Simulation summary

AM05 gives CoNiSi2Zr (#119) (under uniaxial strain of -2% in the [001] direction) a density of electronic states g(E) within roughly 0.2 eV on either side of the Fermi level of 0.726 states/eV per atom, a spin polarization near E_F of 5.40 %, a maximum atom-resolved spin moment of 0.340 μ_B, a strain energy E_s of 2.877 meV atom⁻¹ and a tension-positive uniaxial stress of -3.627 GPa.

DFT-PBEsol gives Ca2CuHgP2 (#187) a density of electronic states g(E) within roughly 0.2 eV on either side of the Fermi level of 0.486 states/eV per atom, an isotropic shear modulus μ (Hill approximation) of 27.20 GPa, a Young's modulus (Voigt–Reuss–Hill average) of 71.70 GPa, an elastic constant C11 of 134.3 GPa, an elastic constant C12 of 79.79 GPa and an elastic constant C13 of 37.25 GPa.

DFT-HSE06 predicts that In2OSc4 (#139) has a density of electronic states g(E) within roughly 0.2 eV on either side of the Fermi level of 0.204 states/eV per atom.

DFT-r2SCAN predicts that CuIr2Zn5 (#139) (remark: doubtful: the average over energy may be far from the value at the Fermi level itself, and can even change the other way) has a density of electronic states g(E) within roughly 0.2 eV on either side of the Fermi level of 0.360 states/eV per atom.

DFT-r2SCAN gives TaAs2 (P6422) (remark: doubtful) a density of electronic states g(E) within roughly 0.2 eV on either side of the Fermi level of 0.476 states/eV per atom.

DFT-HSE06 predicts that Si2TaV2 (#127) (remark: doubtful: the average over energy may be far from the value at the Fermi level itself, and can even change the other way) has a density of electronic states g(E) within roughly 0.2 eV on either side of the Fermi level of 0.482 states/eV per atom.

DFT (LDA) predicts that TiSe2 (P63mc) has a density of electronic states g(E) within roughly 0.2 eV on either side of the Fermi level of 0.356 states/eV per atom.

DFT-PBEsol predicts that Si4Ta3Ti3 (#38) has a density of electronic states g(E) within roughly 0.2 eV on either side of the Fermi level of 0.336 states/eV per atom, an isotropic shear modulus μ (Hill approximation) of 121.5 GPa, a Young's modulus (Voigt–Reuss–Hill average) of 300.4 GPa, a Poisson's ratio ν_H in the Hill approximation of 0.236, a speed of sound (longitudinal, polycrystalline) of 6.319 km/s and a polycrystalline transverse sound velocity of 3.716 km/s.

r²SCAN+SOC predicts that BaMg2Cu2 (I4/mmm) (+1.5% uniaxial strain along [001]) has a density of electronic states g(E) within roughly 0.2 eV on either side of the Fermi level of 0.530 states/eV per atom and a tension-positive uniaxial stress of 0.554 GPa.

DFT-HSE06 gives Sc2Te4Ti (#65) (with the lattice vectors of Sc2HfTe4) a density of electronic states g(E) within roughly 0.2 eV on either side of the Fermi level of 0.256 states/eV per atom, a spin polarization near E_F of 44.72 % and a maximum atom-resolved spin moment of 1.313 μ_B.

DFT-r2SCAN predicts that PtSbZn (#216) has a density of electronic states g(E) within roughly 0.2 eV on either side of the Fermi level of 0.329 states/eV per atom, an average Fermi velocity of 9.711 10⁵ m/s, an orientationally averaged unscreened plasma frequency of 6.672 eV and a product of resistivity and electron mean free path, averaged over directions of 11.67 10⁻¹⁶ Ω m².

N12 gives TiZnZr (#107) a density of electronic states g(E) within roughly 0.2 eV on either side of the Fermi level of 1.179 states/eV per atom and an average Fermi velocity of 2.457 10⁵ m/s.

r²SCAN+SOC gives Bi4La3Y (#65) (+2.25% shear, axes [100] and [001]) a density of electronic states g(E) within roughly 0.2 eV on either side of the Fermi level of 0.139 states/eV per atom, a strain energy E_s of 3.004 meV atom⁻¹ and a shear stress of 1.210 GPa.

r²SCAN+SOC gives AgAu2La (#139) a density of electronic states g(E) within roughly 0.2 eV on either side of the Fermi level of 0.420 states/eV per atom and an average Fermi velocity of 6.059 10⁵ m/s.

DFT-HSE06 predicts that AgCu3Pt2 (#156) has a density of electronic states g(E) within roughly 0.2 eV on either side of the Fermi level of 0.266 states/eV per atom.

rVV10 predicts that HfS2Se2Sn (#8) (under uniaxial strain of -1.5% in the [001] direction) has a density of electronic states g(E) within roughly 0.2 eV on either side of the Fermi level of 0.237 states/eV per atom, a strain energy E_s of 1.136 meV atom⁻¹ and a tension-positive uniaxial stress of -1.002 GPa.